Computed values

WVO₄ [Cmmm, #65], ε = +2.4% along [100], all other strain components zero by PBE => calculated electronic band gap 0.00 eV
CaPd₂As₂ [I4/mmm, #139], (001) biaxial strain, ε = +2% by PBE => calculated electronic band gap 0.00 eV; vs observed: unstrained CaPd2As2 (ThCr2Si2 type, collapsed tetragonal, I4/mmm): band gap = 0 eV (a metal, no gap)
Mg2ZrTiO6 [P4/mmm] by PBE => calculated smallest direct gap 1.010 eV
ScN [Fm-3m], +2% uniaxial strain along [111], other dimensions held by PBEsol => DOS near EF (about ±0.2 eV) 0.029 states/eV per atom, strain energy 5.703 meV per atom, uniaxial stress (tension positive) 8.588 GPa